DFT results

K3CmBr6 in No. 14 / r²SCAN+rVV10 / average Bader charge of K 0.85 e / mean net Bader charge per curium atom 1.95 e / average Bader charge of Br -0.75 e
Ba3PaTi2O9 in P-3m1 / DFT-r2SCAN / average Bader charge of Ba 1.57 e / average Bader charge of Pa 2.83 e / average Bader charge of Ti 2.20 e / average Bader charge of O -1.33 e
Ni5Au3 in Cmmm / DFT-r2SCAN / average Bader charge of Ni 0.26 e / average Bader charge of Au -0.43 e
SrGaF5 (strontium gallium fluoride) in No. 19 / DFT-r2SCAN / average Bader charge of Sr 1.77 e / average Bader charge of Ga 2.19 e / average Bader charge of F -0.79 e
Rb-Hg-Pb compound Rb2HgPb in No. 63 / DFT-r2SCAN / average Bader charge of Rb 0.70 e / average Bader charge of Hg -0.54 e / average Bader charge of Pb -0.87 e
C16H16FNO3 in P21 / r²SCAN+rVV10 / average Bader charge of C 0.28 e / average Bader charge of H 0.06 e / average Bader charge of O -1.15 e / average Bader charge of N -1.30 e / average Bader charge of F -0.70 e
SrAg2AlSi in Imm2 / DFT-r2SCAN / average Bader charge of Sr 1.39 e / average Bader charge of Ag -0.65 e / average Bader charge of Al 1.14 e / average Bader charge of Si -1.22 e
Ca-La-Ni-In compound Ca2LaNi4In2 in No. 12 / DFT-r2SCAN / average Bader charge of Ca 1.31 e / average Bader charge of La 1.36 e / average Bader charge of Ni -0.80 e / average Bader charge of In -0.39 e
UNp2F11 (uranium neptunium fluoride) in No. 72 / r²SCAN+U / average Bader charge of U 2.96 e / average Bader charge of Np 2.68 e / average Bader charge of F -0.76 e
KDyVCl6 in P-31c / r²SCAN+U+rVV10 / average Bader charge of K 0.87 e / average Bader charge of Dy 2.13 e / average Bader charge of V 1.45 e / average Bader charge of Cl -0.74 e
Cu-Sn compound Cu5Sn in No. 216 / DFT-r2SCAN / average Bader charge of Cu -0.08 e / average Bader charge of Sn 0.39 e
Ti10Si3As3 in No. 189 / DFT-r2SCAN / average Bader charge of Ti 1.12 e / average Bader charge of Si -1.92 e / average Bader charge of As -1.80 e
Rb8Fe2O7 (rubidium iron oxide) in No. 14 / r²SCAN+U / average Bader charge of Rb 0.80 e / average Bader charge of Fe 1.68 e / average Bader charge of O -1.40 e
lanthanum monosilicide in No. 63 / DFT-r2SCAN / average Bader charge of La 1.22 e / average Bader charge of Si -1.22 e
Ba14Sn3As12 (barium tin arsenide) in No. 146 / r²SCAN+rVV10 / average Bader charge of Ba 1.29 e / average Bader charge of Sn 0.33 e / average Bader charge of As -1.59 e
Eu2Mg3H10 in C2/m / DFT-r2SCAN / average Bader charge of Eu 1.47 e / average Bader charge of Mg 1.66 e / average Bader charge of H -0.79 e